RPBE predicts that the clean Ti-terminated TiN(111) surface with an adsorbed Au_3 cluster (lowest-energy structure found, unreacted with the surface) (remark: the same calculation in r2SCAN+rVV10 missed its lab check; the program warned about an electronic state; the slab's magnetism may be an artefact) has a per-atom dissociation energy of the supported cluster into isolated adatoms of -0.03 eV and an E_(N−1) + E1 − EN (adsorbed clusters and isolated adatom) of -0.08 eV.
r2SCAN+rVV10 predicts that a 5-atom W cluster on Pt(111) (lowest form found, unreacted with the surface) (remark: this method missed its lab check; rests on an intact structure that is metastable against reacting with the surface; the program warned about an electronic state) has a per-atom dissociation energy of the supported cluster into isolated adatoms of 0.43 eV, an E_(N−1) + E1 − EN (adsorbed clusters and isolated adatom) of 0.51 eV, a formation energy per atom with respect to bulk metal of 1.55 eV, a per-atom atomization energy of the supported cluster, to free atoms and the bare surface of 6.80 eV and a ΔE of fission into supported clusters of size 3 and 2 of 1.46 eV.
r2SCAN+rVV10 predicts that Cu6 supported on (2×1)-reconstructed Si0.5Ge0.5(100) with a single H bonded to each atom of every surface dimer (lowest-energy structure found, unreacted with the surface) (remark: this method missed its lab check; an atom lies within the surface; includes the cost of raising sunken adatoms to the surface; a larger cell may hold a lower, longer shape; rests on an intact structure that is metastable against reacting with the surface) has a per-atom dissociation energy of the supported cluster into isolated adatoms of 0.71 eV and an E_(N−1) + E1 − EN (adsorbed clusters and isolated adatom) of 0.85 eV.
r2SCAN+rVV10 predicts that the W_4 cluster on the clean wurtzite ZnO(10-10) surface (lowest-energy structure found, unreacted with the surface) (remark: this method missed its lab check; rests on an intact structure that is metastable against reacting with the surface) has a per-atom dissociation energy of the supported cluster into isolated adatoms of 2.44 eV, an E_(N−1) + E1 − EN (adsorbed clusters and isolated adatom) of 3.42 eV, a formation energy per atom with respect to bulk metal of 3.18 eV, a per-atom atomization energy of the supported cluster, to free atoms and the bare surface of 5.17 eV and a ΔE of fission into supported clusters of size 2 and 2 of 3.10 eV.
PBEsol predicts that a supported Al_3 cluster on a single layer of MoS2 (lowest-energy structure found, unreacted with the surface) (remark: the same calculation in r2SCAN+rVV10 missed its lab check; the program warned about an electronic state; a cluster changed between flat and heaped in this method; the heaped form may be barely stable, or a saddle) has a per-atom dissociation energy of the supported cluster into isolated adatoms of 0.40 eV, an E_(N−1) + E1 − EN (adsorbed clusters and isolated adatom) of 0.68 eV, a formation energy per atom with respect to bulk metal of 1.75 eV and a per-atom atomization energy of the supported cluster, to free atoms and the bare surface of 2.06 eV.
HSE06+D3(BJ)//r2SCAN+rVV10 gives 2-atom Ag nucleus on H-terminated Si(111) (1 H per top Si) (lowest-energy structure found, unreacted with the surface) (remark: the same calculation in r2SCAN+rVV10 missed its lab check) a per-atom dissociation energy of the supported cluster into isolated adatoms of 0.64 eV, an E_(N−1) + E1 − EN (adsorbed clusters and isolated adatom) of 1.29 eV and a per-atom atomization energy of the supported cluster, to free atoms and the bare surface of 1.18 eV.
rev-vdW-DF2 predicts that a 4-atom Ru cluster on monolayer 1T-PtSe2 (lowest form found, unreacted with the surface) (remark: the same calculation in r2SCAN+rVV10 missed its lab check; rests on an intact structure that is metastable against reacting with the surface) has a per-atom dissociation energy of the supported cluster into isolated adatoms of 0.89 eV, a formation energy per atom with respect to bulk metal of 2.77 eV and a per-atom atomization energy of the supported cluster, to free atoms and the bare surface of 4.39 eV.
RPBE gives a supported Rh_5 cluster on the θ-TaN(0001) surface with a complete NH layer in the next N positions (lowest-energy structure found, unreacted with the surface) (remark: the same calculation in r2SCAN+rVV10 missed its lab check; an idealized termination) a per-atom dissociation energy of the supported cluster into isolated adatoms of 1.82 eV, a formation energy per atom with respect to bulk metal of 2.25 eV and a per-atom atomization energy of the supported cluster, to free atoms and the bare surface of 2.74 eV.
r2SCAN+rVV10 predicts that a 3-atom Cu cluster on bare hexagonal La2O3(0001) (lowest form found, unreacted with the surface) (remark: this method missed its lab check) has a per-atom dissociation energy of the supported cluster into isolated adatoms of 0.99 eV, an E_(N−1) + E1 − EN (adsorbed clusters and isolated adatom) of 1.29 eV, a formation energy per atom with respect to bulk metal of 1.74 eV and a per-atom atomization energy of the supported cluster, to free atoms and the bare surface of 2.39 eV.
PBEsol gives Cu_3 adsorbed on the (2×1) O/Mo(110) surface with 0.50 ML O in triply coordinated sites (lowest-energy structure found, unreacted with the surface) (remark: the same calculation in r2SCAN+rVV10 missed its lab check) a per-atom dissociation energy of the supported cluster into isolated adatoms of 0.28 eV, a formation energy per atom with respect to bulk metal of 0.79 eV and a per-atom atomization energy of the supported cluster, to free atoms and the bare surface of 3.29 eV.
RPBE gives a 3-atom Ti cluster on bare tetragonal W2N(001), of the β-Mo2N type (lowest form found, unreacted with the surface) (remark: the same calculation in r2SCAN+rVV10 missed its lab check; rests on an intact structure that is metastable against reacting with the surface; the surface is metastable, as it has a lower form) a per-atom dissociation energy of the supported cluster into isolated adatoms of 0.20 eV, an E_(N−1) + E1 − EN (adsorbed clusters and isolated adatom) of 0.39 eV, a formation energy per atom with respect to bulk metal of 0.25 eV and a per-atom atomization energy of the supported cluster, to free atoms and the bare surface of 4.57 eV.
r2SCAN+rVV10 predicts that a cluster of 2 Rh atoms on the bare (010) surface of α-MoO3 (lowest-energy structure found, unreacted with the surface) (remark: this method missed its lab check) has a per-atom dissociation energy of the supported cluster into isolated adatoms of 0.21 eV, an E_(N−1) + E1 − EN (adsorbed clusters and isolated adatom) of 0.42 eV, a formation energy per atom with respect to bulk metal of 2.09 eV and a per-atom atomization energy of the supported cluster, to free atoms and the bare surface of 3.70 eV.
r2SCAN+rVV10 predicts that a 2-atom Rh cluster on Ir(111) (lowest form found, unreacted with the surface) (remark: this method missed its lab check) has a per-atom dissociation energy of the supported cluster into isolated adatoms of 0.27 eV, an E_(N−1) + E1 − EN (adsorbed clusters and isolated adatom) of 0.54 eV, a formation energy per atom with respect to bulk metal of 1.03 eV and a per-atom atomization energy of the supported cluster, to free atoms and the bare surface of 4.76 eV.
PBEsol predicts that a supported Cu_3 cluster on a single layer of WSe2 (lowest-energy structure found, unreacted with the surface) (remark: the same calculation in r2SCAN+rVV10 missed its lab check) has a per-atom dissociation energy of the supported cluster into isolated adatoms of 0.70 eV, an E_(N−1) + E1 − EN (adsorbed clusters and isolated adatom) of 1.05 eV, a formation energy per atom with respect to bulk metal of 1.99 eV and a per-atom atomization energy of the supported cluster, to free atoms and the bare surface of 2.08 eV.
r2SCAN+rVV10 gives a 2-atom Au cluster on bare TaC(100) (lowest form found, unreacted with the surface) (remark: this method missed its lab check) a per-atom dissociation energy of the supported cluster into isolated adatoms of 0.10 eV, an E_(N−1) + E1 − EN (adsorbed clusters and isolated adatom) of 0.21 eV, a formation energy per atom with respect to bulk metal of 0.80 eV and a per-atom atomization energy of the supported cluster, to free atoms and the bare surface of 3.02 eV.
r2SCAN+rVV10 predicts that the MgO(100)-supported Au_6 cluster (bare support) (lowest-energy structure found, unreacted with the surface) (remark: this method missed its lab check; a larger cell may hold a lower, longer shape) has a per-atom dissociation energy of the supported cluster into isolated adatoms of 1.25 eV, a formation energy per atom with respect to bulk metal of 1.22 eV, a per-atom atomization energy of the supported cluster, to free atoms and the bare surface of 2.60 eV, a ΔE of fission into supported clusters of size 4 and 2 of 1.38 eV and a ΔE of fission into supported clusters of size 3 and 3 of 2.62 eV.